First-principles data

KNa2Sb (Fm-3m); HSEsol; computed bandgap energy 1.45 eV [expt.: band gap = 1.0 eV (cubic, p-type photocathode)]
boron monoselenide (P63/mmc, no. 194), without spin polarization; r²SCAN+rVV10; computed bandgap energy 1.87 eV
Zn2MoTc2N6 (P1); HSE06; computed bandgap energy 0.67 eV
CGSe (P-4m2, no. 115); r²SCAN; computed bandgap energy 0.23 eV [expt.: CuGaSe2 (chalcopyrite, I-42d): band gap = 1.68 eV]